Computed values

Ca5Ge3O11 (space group C2/m)
functional: HSE06
theoretical energy band gap: 5.19 eV

In₃AsO₇ (space group P2₁/m, monoclinic)
functional: r2SCAN
G: 80 GPa
modulus of elasticity in tension: 210 GPa